First-principles data

Q: What does BEEF-vdW give for a Ru<sub>3</sub>Co<sub>2</sub>Ni<sub>2</sub>(010) slab [Cm] (film thickness 3.9 Å)?
A: The near-Fermi-level density of states (DOS, window half-width ≈ 0.2 eV) is 1.502 states/eV per atom, the spin polarisation near the Fermi level is -16.55 % and the maximum atom-resolved spin moment is 1.710 μB.

Task: estimate the PBEsol result for a P atom occupying a Se lattice site (P<sub>Se</sub>) (site 1 of 8) in a sheet of HfTa<sub>2</sub>TiSe<sub>8</sub> (1/32 substitution).
Answer: near-Fermi-level density of states (DOS, window half-width ≈ 0.4 eV) 0.368 states/eV per atom